Compound  Symmetry  System  Theory  Result
HfZr2CN2  P3m1  P substituting for N (next to 3 Hf and 3 Zr), 1 in 8  PBEsol  density of states within about 0.4 eV of the Fermi level 0.295 states/eV per atom
CdMgO₃Zn  P2₁, no. 4  V(O)[0] (next to 1 Cd, 1 Mg and 2 Zn), 24-atom supercell, referenced to the pure elements  SevenNet-0 (machine-learned potential)  formation energy 4.22 eV
Al₄GaInN₆  Cm, no. 8  V(Al)[0] (site 1 of 4), 24-atom supercell, referenced to the pure elements  PBEsol  formation energy 9.53 eV
ordered NbW₀.₅Mo₁.₅  Cmm2, no. 35  -  PET-OMat-S (machine-learned potential)  lowest optical phonon at the zone centre (negative if imaginary) 62.44 cm⁻¹